Pb8SSe3Te4 (R-3m) / r²SCAN / theoretical largest eigenvalue gap in the neighborhood of the Fermi level: 0.827 eV / theoretical gap between the highest occupied and lowest unoccupied levels: 0.827 eV
Pt2Ge (P31m), Sb substituting for Pt (10-fold site), 1 in 18 / HSE06 / average DOS within approximately ±0.4 eV of the Fermi level: 0.242 states/eV per atom
Ca2Pt3Cu (R-3m), neutral Pt_Ca defect, periodic cell with 24 atoms / r²SCAN / mean outward displacement of first-shell atoms from the defect site: -0.061 Å / maximum atomic displacement in the host lattice: 0.242 Å
TaNb4V2N7 (P-6m2), C_N defect (site 2 of 4), 14.3% C-doped / PBEsol / theoretical gap between the highest occupied and lowest unoccupied levels: 0.000 eV
WMo8 (I4/mmm), neutral V_Mo defect (next to 6 Mo and 2 W), 27-atom simulation cell, W-rich chemical potentials / r2SCAN+SOC (remark: doubtful: it includes the strain energy of another functional's geometry) / defect formation energy: 3.4 eV
YScN2 (C2), neutral V_N defect (site 1 of 3), 36-atom cell, μi = μi(pure element) / LDA (remark: doubtful: it includes the strain energy of another functional's geometry) / defect formation energy: 3.8 eV
A-type Y2O3 (P-3m1) / TM / theoretical largest eigenvalue gap in the neighborhood of the Fermi level: 4.121 eV / theoretical gap between the highest occupied and lowest unoccupied levels: 4.121 eV [experimental value: Y2O3 (Ia-3): band gap = 5.6 eV (approximate)]
RbTlIn2I2Cl2 (P2/m) / r²SCAN (remark: doubtful) / electron effective mass m*: 0.46 mₑ
Ni3Ge (P6_3/mmc) / HSE06 / average DOS within approximately ±0.4 eV of the Fermi level: 0.413 states/eV per atom
Cd4Zn4S7Se (P3m1) / r²SCAN / theoretical largest eigenvalue gap in the neighborhood of the Fermi level: 1.712 eV / theoretical gap between the highest occupied and lowest unoccupied levels: 1.712 eV
SrZn2F6 (C2/m) / RS-DDH / theoretical largest eigenvalue gap in the neighborhood of the Fermi level: 9.867 eV / theoretical gap between the highest occupied and lowest unoccupied levels: 9.867 eV
FrRbCu2Te2 (Cm), Ag_Cu defect (site 1 of 2), 1 out of 12 / PET-MAD-S 1.6+D3(BJ) (machine-learned potential) / substitution energy E_sub: 0.1 eV
FrCdI3 (C2/m) / PET-MAD-S 1.6 (machine-learned potential) / GH: 4.46 GPa / Hill-averaged Young's modulus: 11.21 GPa / ν_VRH: 0.257 / speed of sound (longitudinal, polycrystalline): 1.663 km s⁻¹ / polycrystalline shear wave velocity: 0.951 km s⁻¹ / θD from elastic constants: 86.42 K
Bi3Se4 (R-3m) / r2SCAN+rVV10 / average DOS within approximately ±0.4 eV of the Fermi level: 0.355 states/eV per atom
ZrMoO4 (Cmmm), neutral V_Zr defect, periodic cell with 24 atoms / r²SCAN / mean outward displacement of first-shell atoms from the defect site: 0.241 Å / maximum atomic displacement in the host lattice: 0.313 Å
CsNaCd2Sb2 (P-3m1) / PBEsol / lowest q = 0 optical phonon frequency ν_opt (minus sign if imaginary): 45.28 1/cm
FeSi-type CoSi, vanadium at the Co position, 1 out of 16 / PBEsol (remark: doubtful) / substitution energy E_sub: 1.7 eV
Al2B5N7 (Cm), neutral V_Al defect, periodic cell with 70 atoms / r2SCAN+rVV10 / total magnetic moment per cell: 3 Bohr magnetons / maximum local spin moment: 0.493 Bohr magnetons
H4MnPO5F (P-1) / r2SCAN+rVV10 / maximum local spin moment: 4.425 Bohr magnetons
Ni7As2Te(100) (I4/mmm), film thickness 7.6 Å / LDA (remark: doubtful: it includes the strain energy of another functional's geometry) / surface formation energy: 1.1 J/m2
Mg3HgSe4 (P-43m), As_Se defect, 1 out of 16 / PBEsol / substitution energy E_sub: 2.6 eV
TaPd5Zn4 (P4/mmm) / PET-MAD-S 1.6 (machine-learned potential) / GH: 47.55 GPa / Hill-averaged Young's modulus: 128.4 GPa / elastic tensor component C11: 197.5 GPa / elastic tensor component C12: 97.03 GPa / elastic tensor component C13: 133.7 GPa / elastic tensor component C33: 158.6 GPa
Li3VOF5 (P1) / HSE06 / theoretical gap between the highest occupied and lowest unoccupied levels: 4.382 eV / maximum local spin moment: 1.052 Bohr magnetons
CoRhF6(11-20) (R-3), film thickness 9.9 Å / HSE06 / magnetization M: 0.5 Bohr magnetons per atom